Simulation summary

substitutional fluorine impurity (F_O) in amorphous InGaZnO4 prepared by melt quenching at 3 K/ps, where the host O had one 1.99 Å bond to Zn and two bonds to In of 2.03 and 2.05 Å; DD-PBE0 (remark: a learned potential made the glass; not checked against measurements; one site in one model); ΔE_rxn of O vacancy filling (½F2 reference, charge 0 → +1, E_F = E_C, negative when favored): -3.39 eV; ΔE_rxn of O vacancy filling (½F2 reference, charge +2 → +1, E_F = E_C, negative when favored): -5.05 eV
α-cristobalite SiO2(101) with 4.9 single silanols per nm², reaction OH* + CF3COOH → O2CCF3* + H2O (surface group's replacement), 1.63 nm² cell; r2SCAN+rVV10; ZPE correction to the adsorption energy of the unreacted adsorbed state: 0.04 eV; zero-point vibrational energy (ZPVE) correction to the reaction energy between separated reactants and separated products: -0.08 eV
the (102)[010] symmetric tilt grain boundary in C11b MoSi2; PBEsol (remark: not checked against measurements; a lower structure may exist); grain boundary formation energy: 2.128 J/m^2
*MoF5 → *MoF4 + *F on Mo(110) predosed with boron to 23.2 atoms nm⁻², surface cell area 1.12 nm²; rev-vdW-DF2 (remark: this method puts whole depositions too far uphill; a ligand has nearly left the adsorbed molecule; an adsorbed state may be short-lived); reaction energy relative to isolated adsorbed species, without coadsorbate interactions: -1.30 eV